Task: estimate the PET-OMat-S (machine-learned potential) result for KLiSnN2 in P-4m2.
Answer: C44 6.10 GPa and ν_VRH 0.320

Task: estimate the PBE result for the NbTiO4 (010) surface in Cmmm (10.2 Å thin film).
Answer: mean distance to the closest neighbouring atom 1.946 Å, vertical distance between the film's topmost and bottommost nuclei 9.412 Å and shortest interatomic distance 1.833 Å